Calculated properties

Crystal, Symmetry, Functional, Result, measured
Nb2FeC, R-3m, DFT (PBEsol), density 7.96 g/cm^3; energy relative to the most stable decomposition products 259 meV atom⁻¹; electronic density of states at the Fermi level N(EF) 0.58 per eV per atom, -
Ca2Au2O3, "Pmm2, No. 25", DFT (r2SCAN), density 8.33 g/cm^3; energy relative to the most stable decomposition products 70 meV atom⁻¹; atomization energy per atom 4.67 eV per atom; electronic density of states at the Fermi level N(EF) 0.14 per eV per atom, -
K4Mg2OsTaO6F6, "P4/nmm, No. 129", r2SCAN+rVV10, density 5.30 g/cm^3; energy relative to the most stable decomposition products 12 meV atom⁻¹; atomization energy per atom 5.26 eV per atom; electronic density of states at the Fermi level N(EF) 0.00 per eV per atom, -
KYSn4S10, "C2/m, No. 12", r2SCAN+rVV10, density 3.71 g/cm^3; energy relative to the most stable decomposition products 35 meV atom⁻¹; atomization energy per atom 4.03 eV per atom, -
InTiO3, "P-31m, No. 162", r2SCAN+U, density 4.48 g/cm^3, -
Mn2TlAs2, "I4/mmm, No. 139", DFT (r2SCAN), density 6.93 g/cm^3; energy relative to the most stable decomposition products 58 meV atom⁻¹; atomization energy per atom 3.16 eV per atom; electronic density of states at the Fermi level N(EF) 0.24 per eV per atom, -
Ni6SiB, "Pmc21, No. 26", DFT (r2SCAN), density 8.09 g/cm^3; energy relative to the most stable decomposition products 79 meV atom⁻¹; atomization energy per atom 5.11 eV per atom; electronic density of states at the Fermi level N(EF) 0.64 per eV per atom, -
Fe5Si2S, "I4/mmm, No. 139", DFT (r2SCAN), density 5.92 g/cm^3; energy relative to the most stable decomposition products 107 meV atom⁻¹; atomization energy per atom 4.66 eV per atom; electronic density of states at the Fermi level N(EF) 0.46 per eV per atom, -
Hf2Mn4Zn3C3, "Cmcm, No. 63", DFT (PBEsol), density 9.74 g/cm^3; energy relative to the most stable decomposition products -8 meV atom⁻¹; electronic density of states at the Fermi level N(EF) 0.54 per eV per atom, -
AgTiF6, "P4/m, No. 83", r2SCAN+rVV10, density 3.59 g/cm^3; energy relative to the most stable decomposition products 31 meV atom⁻¹; atomization energy per atom 4.42 eV per atom, -
YNiHfN3, Pnma, DFT (r2SCAN), density 8.95 g/cm^3; energy relative to the most stable decomposition products 17 meV atom⁻¹; atomization energy per atom 6.29 eV per atom; electronic density of states at the Fermi level N(EF) 0.02 per eV per atom, -
SrMgMn2O3Te, "I4mm, No. 107", DFT (r2SCAN), density 5.10 g/cm^3; atomization energy per atom 4.67 eV per atom, -
Cd2AsSe4F, "P21, No. 4", r2SCAN+rVV10, density 5.24 g/cm^3; energy relative to the most stable decomposition products 58 meV atom⁻¹; atomization energy per atom 2.91 eV per atom, -
Zn3O2, "R-3m, No. 166", DFT (r2SCAN), density 6.94 g/cm^3; energy relative to the most stable decomposition products 168 meV atom⁻¹; atomization energy per atom 3.16 eV per atom; electronic density of states at the Fermi level N(EF) 0.02 per eV per atom, -
In2TeSe, "Cm, No. 8", r2SCAN+rVV10, density 5.54 g/cm^3; energy relative to the most stable decomposition products 10 meV atom⁻¹; atomization energy per atom 3.16 eV per atom, -
MnGeSi2N5, "Cm, No. 8", r2SCAN+rVV10, density 4.76 g/cm^3; energy relative to the most stable decomposition products 146 meV atom⁻¹; atomization energy per atom 5.34 eV per atom, -
CaIr2O5, "P21/m, No. 11", DFT (r2SCAN), density 9.14 g/cm^3; energy relative to the most stable decomposition products 61 meV atom⁻¹; atomization energy per atom 5.30 eV per atom; electronic density of states at the Fermi level N(EF) 0.30 per eV per atom, -
Sn3Ge5, "P-1, No. 2", DFT (r2SCAN), density 5.48 g/cm^3; energy relative to the most stable decomposition products 35 meV atom⁻¹; atomization energy per atom 3.61 eV per atom; electronic density of states at the Fermi level N(EF) 0.01 per eV per atom, -
AuInHfF6, Fmmm, DFT (r2SCAN), density 7.24 g/cm^3; energy relative to the most stable decomposition products 149 meV atom⁻¹; atomization energy per atom 4.91 eV per atom; electronic density of states at the Fermi level N(EF) 0.04 per eV per atom, -
MoCrInC, "P-6m2, No. 187", DFT (PBEsol), density 8.53 g/cm^3; energy relative to the most stable decomposition products 98 meV atom⁻¹; electronic density of states at the Fermi level N(EF) 0.65 per eV per atom, -
B20 rhodium silicide, "P213, No. 198", DFT (r2SCAN), density 8.48 g/cm^3; atomization energy per atom 5.86 eV per atom; electronic density of states at the Fermi level N(EF) 0.119 per eV per atom, density = 8.3 g/cm³ (B20)
Gd2TaO5, "P21/c, No. 14", DFT (r2SCAN), density 7.75 g/cm^3; energy relative to the most stable decomposition products 173 meV atom⁻¹; atomization energy per atom 7.13 eV per atom, -
Li2MgCdHfO5, "Cm, No. 8", DFT (r2SCAN), density 6.49 g/cm^3; energy relative to the most stable decomposition products 56 meV atom⁻¹; atomization energy per atom 5.24 eV per atom, -
Fe2CoPd, "Fm-3m, No. 225", DFT (r2SCAN), density 8.97 g/cm^3; atomization energy per atom 4.55 eV per atom; electronic density of states at the Fermi level N(EF) 1.277 per eV per atom, -